According to GW (G₀W₀@r2SCAN), enargite-type copper selenophosphate has a quasiparticle weight at the valence band maximum of 0.68 and a quasi-particle pole strength at the conduction band bottom of 0.72.
According to GW (G₀W₀@r2SCAN), LaSiBO5 stillwellite (P31, No. 144) has a quasiparticle weight at the valence band maximum of 0.81 and a quasi-particle pole strength at the conduction band bottom of 0.85.